Calculated properties

* beryllium magnesium telluride BeMg2Te3 (Cmc21): DD-r2SCANH (remark: doubtful) 193 nm refractive index 2.663
* intermetallic Y2Pt4ZnGa3 (P-4m2): GGA-PBEsol (remark: doubtful: two programs disagree under PBEsol) 193 nm refractive index 1.468